1L Bi₂Te₃/Cu(111) interface by r2SCAN+rVV10 with HSE06 band edges (remark: this method failed a lab check: a barrier's change between two contacts, against spectra) => Schottky barrier Φ_n -0.978 eV, Schottky barrier Φ_p 1.415 eV